hybrid DFT (HSE06) predicts that a Pt interstitial (Pt_i) in wurtzite GaN (charge +3, spin 1/2, about C1 symmetry, nucleus: Ga with 4 N at 1.82 to 2.09 Å and 1 Pt at 2.40 Å, 2.4 Å from the atom with the most spin) (remark: this charge is never the stable one) has a quadrupole coupling eQVzz/h of ⁶⁹Ga of -60.6 MHz, a field-gradient asymmetry η of 0.35, a net spin on the atom (in its Voronoi cell) of -0.004 electrons, a net s spin on the atom (in its PAW sphere) of -0.002 electrons and a net p spin on the atom (in its PAW sphere) of -0.001 electrons.
hybrid DFT (HSE06) predicts that the Mg-Be pair (MgGa–BeGa) in monoclinic Ga2O3 (charge -1, spin 1/2, on the Ga site with 4 O at a mean 1.84 Å and the Ga site with 6 O at a mean 2.00 Å, about C1 symmetry, nucleus: Ga with 4 O at 1.83 to 1.86 Å, 3.53 Å from the atom with the most spin) has a quadrupole coupling eQVzz/h of ⁶⁹Ga of -18.3 MHz, a field-gradient asymmetry η of 0.58, a net spin on the atom (in its Voronoi cell) of -0.001 electrons, a net s spin on the atom (in its PAW sphere) of -0.001 electrons, a net p spin on the atom (in its PAW sphere) of -0.001 electrons and a net d spin on the atom (in its PAW sphere) of 0.001 electrons.